formula  symmetry  theory  result  measured
cubic rubidium chloride  #221  r²SCAN+rVV10 shifted to the HSE06 gap  refractive index extrapolated to infinite wavelength 1.64; clamped-ion dielectric permittivity ε(∞) 2.69; n(589 nm) 1.66; V-number 52; direct optical absorption onset E_onset at 1 μm⁻¹ 6.61 eV; calculated E_onset − Eg 0.11 eV  RbCl (Fm-3m): electronic permittivity = 2.18 (298 K); RbCl (β, Fm-3m): refractive index = 1.493 (at 589 nm)
monoclinic rhenium dioxide trifluoride  #14  r²SCAN+rVV10 shifted to the HSE06 gap  refractive index extrapolated to infinite wavelength 1.88; clamped-ion dielectric permittivity ε(∞) 3.52; n(589 nm) 1.92; Δn(λ → ∞) 0.212; 589 nm birefringence 0.235; V-number 30  -
orthorhombic CaSn2S4  #62  r²SCAN+rVV10 shifted to the HSE06 gap  refractive index extrapolated to infinite wavelength 2.53; clamped-ion dielectric permittivity ε(∞) 6.38; n(589 nm) 2.88; Δn(λ → ∞) 0.116; 589 nm birefringence 0.128; direct optical absorption onset E_onset at 1 μm⁻¹ 2.21 eV  -
KCoVSe3  P21/m  r²SCAN shifted to the HSE06 gap  refractive index extrapolated to infinite wavelength 3.12; clamped-ion dielectric permittivity ε(∞) 9.73; n(589 nm) 2.65; Δn(λ → ∞) 1.077; 589 nm birefringence 0.302; direct optical absorption onset E_onset at 1 μm⁻¹ 1.10 eV  -